DFT results

Compound & Space group & Case & Theory & Workfunction [eV] \\
\hline
WRh(100) slab & Pmma & film 11.0 angstroms in thickness & r2SCAN & 4.86 \\